When the etch step (*Si)2SnF2 + HF(g) → (*Si)SnF3 + *SiH (HF breaking the Sn-Si back bond; once the site has reacted with 1 F2; Sn in place of the reacting Si atom) on Si(100)-2×1 with the dangling bond of every dimer atom saturated by one F (supercell cross-section 1.18 nm²) is calculated with r2SCAN+rVV10 (remark: not checked against measurements), the energy change on adsorption of the intact reactant (negative if bound) is -0.47 eV and the reaction energy ΔEr (product relative to isolated reactants) is -0.19 eV.

We ran HSE06-D3(BJ)//r2SCAN+rVV10 on the reaction OH* + aniline → NHPh* + H2O (surface group's replacement) on OH-covered a-SiO2 with 4.1 OH nm⁻² (periodic surface cell, 1.45 nm²) (remark: not checked against measurements; one patch of a glass that a learned potential made) and found that its energy of adsorption before reaction, with negative values for bound states is -1.16 eV, its reaction energy with both reactants and products at infinite separation is 0.23 eV, its best-site reaction energy including product desorption, from separated reactants to separated products (best of the sites found) is 0.01 eV, its E_rxn with the gaseous product still adsorbed, relative to the separated reactants is -0.22 eV and its desorption energy of the volatile product is 0.45 eV.